Calculated properties

rhombohedral Al4GaSb5 in R3m by PBEsol => K0 53 GPa